Calculated properties

Q: What does r²SCAN+rVV10 give for a freestanding (111)-oriented Hf0.5Zr0.5O2 thin film 8 cation layers thick, cut from the ferroelectric orthorhombic Pca2_1 phase (c-axis polarization, alternating hafnium and zirconium planes, uptake of 1 OH⁻ per 45 Å² on the positive face and as many H⁺ on the negative face) (remark: the same calculation in HSE06 missed its lab check; sensitive to the arrangement of H; the k-mesh can miss a band edge)?
A: The ionisation energy (from the bulk band edge, polarization's positive face) is 7.09 eV and the ionisation energy (from the bulk band edge, polarization's negative face) is 6.30 eV.

Q: What does one-shot HSE06 on r²SCAN+rVV10 orbitals and geometries give for a freestanding (011)-oriented ZrO2 thin film 4 cation layers thick, cut from the ferroelectric orthorhombic Pca2_1 phase (polar along c, added OH⁻/H⁺ ion pairs at 1 per 38 Å² cell, anion on the positive face and cation on the negative) (remark: not checked against measurements; sensitive to the arrangement of H; the k-mesh can miss a band edge)?
A: The ionisation energy (polarization's positive face) is 7.74 eV, the ionisation energy (polarization's negative face) is 6.69 eV, the electron affinity (polarization's positive face) is 2.53 eV, the electron affinity (polarization's negative face) is 1.48 eV and the computed band gap (counting any surface states) is 5.21 eV.

Q: What does HSE06 on r²SCAN+rVV10 geometries give for a free-standing (010) film of 6 cation layers cut from polar orthorhombic (Pca21) HfO2 (polar axis c, with 3 H2O taken up on each face per 26 Å² cell) (remark: not checked against measurements; some molecules are loosely bound and turn easily; sensitive to the arrangement of H; the k-mesh can miss a band edge)?
A: The ionisation energy (face with the higher vacuum level) is 7.33 eV, the ionisation energy (face with the lower vacuum level) is 7.29 eV, the electron affinity (face with the higher vacuum level) is 1.11 eV, the electron affinity (face with the lower vacuum level) is 1.07 eV and the computed band gap (counting any surface states) is 6.22 eV.